Computed values

At the vdW-DF-C09 level, Mn substituting for Ta in TaNbCr4 (F-43m) (1 in 4) shows an electronic density of states near the Fermi level (within about 0.4 eV) of 0.981 states/eV per atom, a spin polarization ratio near the Fermi energy of 4.63 %, a cell spin magnetic moment of 3.915 μ_B and a largest on-site spin moment of 2.762 μ_B.
According to PBE, PdPtTe4 (C2/m) has an electronic density of states near the Fermi level (within about 0.4 eV) of 0.445 states/eV per atom, a polarization-averaged intraband plasma energy of 4.513 eV, an orientation-averaged ρλ product of 17.22 10⁻¹⁶ Ω m² and an enthalpy of mixing ΔH_mix from the P-3m1 end members PdTe2 and PtTe2 of 1.206 meV per atom.